r²SCAN shifted to the HSE06 gap run on monoclinic Sr2AgBiO6 (P21/c) finished: refractive index at long wavelengths = 2.32, electronic permittivity = 5.40, refractive index at 589 nm = 2.58, birefringence at long wavelengths = 0.446, birefringence at 589 nm = 0.684, onset of direct absorption at 1 per μm = 2.64 eV
r²SCAN shifted to the HSE06 gap run on rhombohedral Li2BiPaO6 (R-3) finished: refractive index at long wavelengths = 2.09, electronic permittivity = 4.36, refractive index at 589 nm = 2.16, birefringence at long wavelengths = 0.049, birefringence at 589 nm = 0.053, Abbe number = 19